We ran HSE06 hybrid DFT on NdZnAsO (P4/nmm) and found that its formation energy per atom is -1.92 eV per atom. We ran r2SCAN meta-GGA on MgPt4Cu (Cmmm) and found that its formation energy per atom is -0.39 eV per atom. When intermetallic Sc6Co5 (I4/mmm) is calculated with r2SCAN meta-GGA, the rms group velocity of electrons at the Fermi energy is 4.63 10⁵ m/s, the a-axis plasma frequency is 3.90 eV, the unscreened plasma frequency along b is 3.90 eV and the plasma frequency ω_p along c is 3.03 eV. We ran r2SCAN meta-GGA on the (111) facet of Nb6GeSb (Pm-3) and found that its specific surface energy is 2.02 J/m^2. We ran the study of adsorption in HSE06 (starting from r2SCAN's structures) on the (123) surface of Y3Au4Ga7 (Immm) and found that its H adsorption energy (HSE06) is -0.343 eV, its CO adsorption energy (HSE06) is -0.68 eV and its HSE06-calculated ΔE_H* − ΔE_CO* is 0.34 eV. We ran r2SCAN meta-GGA on ZnAl2S4 (Fd-3m) and found that its net magnetic moment μ is 0.00 μB/atom. We ran r2SCAN+rVV10 on the (111) facet of intermetallic Nb6FeRh (Pm-3) and found that its work function Φ is 3.75 eV. When CsSc(SeO3)2 (P63mc) is calculated with r2SCAN+rVV10, the density is 4.24 g cm⁻³, the decomposition energy ΔE_d (compound minus competing phases) is 12 meV atom⁻¹ and the cohesive energy of the solid is 4.68 eV per atom. When the (110) facet of alpha-MoSi2 is calculated with r2SCAN meta-GGA, the r2SCAN E_ad(H2O) is -0.66 eV, the r2SCAN E_ad(NH3) is -1.06 eV and the r²SCAN relative adsorption energy ΔΔE_ads(H2O − NH3) is 0.398 eV. We ran r2SCAN meta-GGA on intermetallic Hf3Co8Cu (Cmcm) and found that its net magnetic moment μ is 0.83 μB/atom. We ran r2SCAN meta-GGA on intermetallic ThSc2 (R-3m) and found that its formation energy per atom is 0.03 eV per atom. When the (0001) facet of sodium actinium sulfide (NaAcS2) (R-3m) is calculated with r2SCAN meta-GGA (remark: may be polar), the specific surface energy is 1.10 J/m^2.